DFT results

* FrGaS₂ [C2/c, no. 15], (100) facet, d_slab = 10.3 Å: r2SCAN surface energy 0.2 J m-2
* Y2C [Fd-3m], (001) surface, 5.1 Å film: MS0 (remark: doubtful: it includes the strain energy of another functional's geometry) surface energy 0.9 J m-2
* Heusler VNi₂Al, (110) facet, d_slab = 4.1 Å: mBEEF (remark: doubtful: it includes the strain energy of another functional's geometry) surface energy 2.1 J m-2
* chalcopyrite zinc tin nitride, (110) facet, d_slab = 6.7 Å: r2SCAN surface energy 1.7 J m-2
* CoPt₂Cu₄ [Immm, no. 71], (010) facet, d_slab = 5.4 Å: PBEsol surface energy 2.0 J m-2
* Y3AgCu2 [P4/mmm], (110) surface, 4.9 Å film: N12 (remark: doubtful: it includes the strain energy of another functional's geometry) surface energy 1.2 J m-2
* Hf₂CrSi₂ [P4/mbm, no. 127], (100) facet, d_slab = 9.6 Å: r2SCAN (remark: doubtful: it includes the strain energy of another functional's geometry) surface energy 2.2 J m-2
* Ga₂SSeTe [Cm, no. 8], (010) facet, d_slab = 7.8 Å: r2SCAN+D3(BJ)-ATM+SOC (remark: doubtful: it includes the strain energy of another functional's geometry) surface energy 0.4 J m-2
* Ru₅Rh [C2/m, no. 12], (001) facet, d_slab = 8.5 Å: r2SCAN surface energy 2.6 J m-2
* LaAuN [P4/nmm, no. 129], (100) facet, d_slab = 5.5 Å: HSE06 (remark: doubtful: it includes the strain energy of another functional's geometry) surface energy 1.4 J m-2
* MgZrPdCu [F-43m], (110) surface, 13.6 Å film: HSE06 (remark: doubtful: it includes the strain energy of another functional's geometry) surface energy 1.4 J m-2
* Fe₃Co₂Ni₃ [P4mm, no. 99], (110) facet, d_slab = 6.9 Å: EAM (force field) surface energy 1.8 J m-2
* ordered Mg₀.₅Hg₀.₅S [Cm, no. 8], (010) facet, d_slab = 6.2 Å: r2SCAN surface energy 0.5 J m-2
* Au2In2Bi [Cmc21], (100) surface, 6.4 Å film: PBEsol surface energy 0.6 J m-2
* WIr2Ga [P4/mmm], (110) surface, 6.0 Å film: PET-OMAD-S (machine-learned potential) surface energy 2.6 J m-2
* SrCoNiP₂ [I4̄m2, no. 119], (100) facet, d_slab = 7.6 Å: LDA (remark: doubtful: it includes the strain energy of another functional's geometry) surface energy 1.2 J m-2
* zinc oxide [R3m, no. 160], (112̄0) facet, d_slab = 6.4 Å: HSE06 surface energy 1.0 J m-2
* SrYAu₂Zn₂ [P3̄m1, no. 164], (112̄0) facet, d_slab = 9.1 Å: HSE06 (remark: doubtful: it includes the strain energy of another functional's geometry) surface energy 1.0 J m-2
* LaO₂ [C2/m, no. 12], (010) facet, d_slab = 4.1 Å: LDA (remark: doubtful: it includes the strain energy of another functional's geometry) surface energy 1.1 J m-2
* RuNi₂Cu [R3m, no. 160], (112̄0) facet, d_slab = 3.8 Å: PBEsol surface energy 2.6 J m-2
* Ti₂Pd₂GaBi [I4̄2d, no. 122], (110) facet, d_slab = 4.3 Å: r2SCAN surface energy 1.3 J m-2
* Pd₅Au [C2/m, no. 12], (100) facet, d_slab = 11.3 Å: PBEsol surface energy 1.6 J m-2
* GaAl₂N₂P [P3m1, no. 156], (112̄0) facet, d_slab = 5.0 Å: r2SCAN surface energy 1.1 J m-2
* TiMo [Pmmn], (010) surface, 14.1 Å film: EAM (force field) surface energy 2.0 J m-2